DFT results

1. UW4C4 (I4/m), (110) surface: r2SCAN work function Φ 2.40 eV
2. TiTaN2 (P63/mmc), (10-10) facet: PBEsol work function Φ 3.69 eV
3. Cu7Be6 (P4/m), (321) surface: r2SCAN work function Φ 5.08 eV
4. LiHf2Co2CuSn2 (R3m), (11-20) facet, no spin: r2SCAN work function Φ 3.70 eV